Calculated properties

| crystal | symmetry | case | method | remark | result |
|---|---|---|---|---|---|
| titanium disilicide | Cmcm, orthorhombic | cobalt-on-titanium substitution | DFT (r2SCAN) | - | Bader charge on Co -0.52 e; Co magnetic moment 0 μ_B; trace of the relaxation volume tensor -2.5 Å^3; minimum Co-Si distance 2.22 Å |
| interstitially incorporated Co in amorphous Zn2SiO4 | - | q = +2, mean over supercells | DFT (r2SCAN) | a learned potential made the glass | atoms-in-molecules charge of Co at the migration TS 1.29 e; M_tot (migration transition state) 3 μ_B; distance from Co to its nearest atom at the transition state of migration 1.93 Å; E_strain of the glass (transition state of migration) 3.01 eV |
| clean (0001) surface of cobalt | - | surface Co atom (bonded to H and 9 Co, and to Si of the adsorbate; 0.1 Å above the adsorbate-free surface's top heavy atom; one of 3 alike) beside the adsorbed product of the step SiH2* → SiH* + H* (earlier: SiH4 dissociates at its bond to H, then the fragment gives H to the face), at a coverage of 1.19/nm² | r²SCAN on r²SCAN+rVV10 geometries | the product may have lower forms | Bader effective charge of cobalt in the ground state -0.12 e; final-state Bader charge of Co, including the core-hole charge -0.18 e; ground-state spin moment on the cobalt atom 1.45 μ_B; m_spin at the Co site (core hole present) 0.16 μ_B |
| rhodium aluminide | Pm-3m, cubic | Co substituting for Rh at the (110) antiphase boundary, 1/2[1-11] shift, after a sideways translation away from the ideal geometry | DFT (r2SCAN) | - | net atomic charge of Co from Bader analysis, site nearest the fault plane -1.29 e; nearest-neighbor distance of Co on the site nearest the fault plane 2.509 Å; net atomic charge of Co from Bader analysis, far from the fault -1.30 e; shortest interatomic distance to Co at a site far from the fault 2.535 Å; V_rel (far from the fault) -2.6 Å^3 |
| interstitially incorporated Co in amorphous Ta2O5 | - | q = +2, mean over supercells | DFT (r2SCAN) | a learned potential made the glass | atoms-in-molecules charge of Co at the migration TS 1.34 e; M_tot (migration transition state) 3 μ_B; distance from Co to its nearest atom at the transition state of migration 1.91 Å; E_strain of the glass (transition state of migration) 2.09 eV |
| OsAl | Pm-3m | Co migration by the vacancy mechanism, on Os's site, paired with a vacancy of Os | DFT (r2SCAN) | - | q_Bader(Co) at the transition state -1.15 e; magnetic moment of Co at the transition state 0 μ_B; relaxation volume at the saddle point -1.6 Å^3; closest Co-Al contact in the saddle-point configuration 2.38 Å; closest Co-Os contact in the saddle-point configuration 2.93 Å |
| interstitial Co in a-C:H (36 at.% H) | - | charge +1 e, most stable site in each amorphous cell, cell-averaged | DFT (r2SCAN) | the glass is a bond-switching model | Bader charge of Co 0.81 e; M_tot 2 μ_B |
| palladium silicide | P-62m, hexagonal | interstitial cobalt atom | DFT (r2SCAN) | - | Bader charge on Co 0.24 e; Co magnetic moment 1.86 μ_B; trace of the relaxation volume tensor 14.0 Å^3; minimum Co-Si distance 2.36 Å; minimum Co-Pd distance 2.49 Å |
| clean CoSi2(111) surface with Si–Co–Si trilayer termination | - | surface Co atom (bonded to 7 Si, and to Ti of the adsorbate; 0.7 Å below the adsorbate-free surface's top heavy atom) beside intact adsorbed Ti(OMe)4, at a coverage of 0.91/nm² | r²SCAN on r²SCAN+rVV10 geometries | - | Bader effective charge of cobalt in the ground state -1.42 e; final-state Bader charge of Co, including the core-hole charge -1.12 e |
| clean (111) surface of iridium | - | Co atom (in C11H10Co2O5; bonded to 5 C and Co) of the adsorbed product of the step CCTBA → CO* + C11H10Co2O5* (CCTBA dissociates at its Co-C bond), at a coverage of 0.98/nm² | r²SCAN on r²SCAN+rVV10 geometries | the product may have lower forms; a charge-transfer final state, so the main line may lie higher | final-state Bader charge of Co, including the core-hole charge 0.39 e; increase in the adsorbate's Bader electron population with the core hole (an overestimate of the charge transfer) 0.91 |
| ZrSi2 | Cmcm | Co migration by the vacancy mechanism, on Zr's site, paired with a vacancy of Zr, axes c < a < b | DFT (r2SCAN) | - | q_Bader(Co) at the transition state -1.18 e; magnetic moment of Co at the transition state 0 μ_B; relaxation volume at the saddle point 0.8 Å^3; closest Co-Si contact in the saddle-point configuration 2.18 Å; closest Co-Zr contact in the saddle-point configuration 2.58 Å |
| AlMo3 | Pm-3n, cubic | cobalt-on-molybdenum substitution | DFT (r2SCAN) | - | Bader charge on Co -0.50 e; Co magnetic moment 1.50 μ_B; trace of the relaxation volume tensor -3.3 Å^3; minimum Co-Mo distance 2.48 Å; minimum Co-Al distance 2.71 Å |